First-principles data

band alignment in G0W0 (on r2SCAN's bands) run on (001) RaHfN₂ surface (space group P4/nmm) finished: G₀W₀ ionisation potential (IP) = 2.36 eV, one-shot GW electron affinity at the most stable facet = 0.15 eV
band alignment in G0W0 (on r2SCAN's bands) run on (0001) beta-gallium monosulfide surface finished: G₀W₀ ionisation potential (IP) = 6.72 eV, one-shot GW electron affinity at the most stable facet = 3.95 eV; vs measured: GaS (P63/mmc): ionisation energy 6.5 eV
band alignment in G0W0 (on r2SCAN's bands) run on Na2InGaGe4N8 (space group P1), (01-2) surface (remark: from the mean of two faces 0.8 eV apart; a learned potential puts a cut that couldn't be used 0.22 J/m² lower) finished: G₀W₀ ionisation potential (IP) = 6.80 eV, G0W0 electron affinity = 3.67 eV, G0W0 driving force for photocatalytic hydrogen evolution at pH 7 = 0.35 eV, O₂/H₂O redox energy at pH 7 relative to the G0W0 quasiparticle VBM = 1.54 eV, G₀W₀ minimum band-edge margin for overall water splitting at neutral pH on the lowest-energy surface = 0.35 eV
band alignment in G0W0 (on r2SCAN's bands) run on (010) Ti₁₂GeW₂O₃₂ surface (space group Fmmm) (remark: from the mean of two faces 0.3 eV apart; about 0.6 eV less on a face of like energy) finished: G₀W₀ ionisation potential (IP) = 8.37 eV, one-shot GW electron affinity at the most stable facet = 4.85 eV
band alignment in G0W0 (on r2SCAN's bands) run on (100) SrPr₂Sc₂O₇ surface (space group Cmc2₁), against: Si (remark: from the mean of two faces 0.5 eV apart; about 0.4 eV less on a face of like energy; 4f levels left out) finished: G₀W₀ ionisation potential (IP) = 6.02 eV, G0W0 electron affinity = -0.36 eV, VBO relative to Si (G_0W_0, lowest-energy facet, positive for a VBM below that of Si) = 0.09 eV, minimum band offset relative to Si (G0W0) = 0.09 eV
band alignment in G0W0 (on r2SCAN's bands) run on (011̄2) alpha-quartz-type gallium(III) arsenate surface finished: G₀W₀ ionisation potential (IP) = 11.37 eV, one-shot GW electron affinity at the most stable facet = 4.73 eV
band alignment in G0W0 (on r2SCAN's bands) run on (100) Ba₂BiScO₆ surface (space group Fm3̄m), against: water (remark: from the mean of two faces 1.6 eV apart; about 1.2 eV more on a face of like energy) finished: G₀W₀ ionisation potential (IP) = 6.11 eV, G0W0 electron affinity = 2.21 eV, O₂/H₂O redox energy at pH 7 relative to the G0W0 quasiparticle VBM = 0.85 eV
band alignment in G0W0 (on r2SCAN's bands) run on (0001) Cd₃(OH)BrCl₄ surface (space group R3̄m) finished: G₀W₀ ionisation potential (IP) = 9.82 eV, G0W0 electron affinity = 6.79 eV